With RPBE, we obtain for a single iridium adatom at the B-type step edge, with its triangular microfacet, on palladium (111) (remark: the adatom is metastable, as it's lower once it enters or rearranges the surface; the slab's magnetism may be an artefact) an energy at the step's foot relative to the terrace of -1.070 eV.